Crystal; Symmetry; Case; Functional; Remark; RPBE-calculated adsorption energy E_ads for CO [eV]
LaMg4Pd2; P42/mnm, No. 136; -; RPBE; −0.79 eV on another face; -1.287
LaRuSi3; I4mm; (110) surface; RPBE; -; -1.77